Computed values

r2SCAN gives ordered In0.25Al0.75P0.25Sb0.75 [Pmm2] (remark: without LO-TO splitting) a maximum zone-center phonon frequency (no LO-TO splitting) of 373 cm^-1.